We ran RPBE on r²SCAN geometries on interstitial hydrogen at a coherent (112) twin boundary in cubic Nb (Im-3m) (after sliding sideways from the ideal structure) (remark: not checked against measurements; the reference site may not be converged) and found that its segregation energy (on the lowest site in the fault, negative if bound) is 0.043 eV and its segregation energy (on the lowest site near the fault, negative if bound) is 0.026 eV.